Calculated properties

intermetallic YScAgCu [P4mm], (110) slab, thickness t = 9.5 Å by PET-OMat-S (machine-learned potential) => surface energy 0.92 J/m2
Sr2CaP4 [Fdd2], (010) surface, 8.6 Å film by DFT-LDA (remark: doubtful: it includes the strain energy of another functional's geometry) => surface energy 0.69 J/m2
In2Ga2S5Se [C2], (100) slab, thickness t = 13.9 Å by DFT (PBEsol) (remark: doubtful: the cells may differ in a second way, such as a distortion that only some of them made, so their differences needn't come from the stated change) => surface energy 0.29 J/m2
intermetallic Pt2CuZn [R-3m], (11-20) slab, thickness t = 8.3 Å by HSE06 hybrid DFT (remark: doubtful: it includes the strain energy of another functional's geometry) => surface energy 1.67 J/m2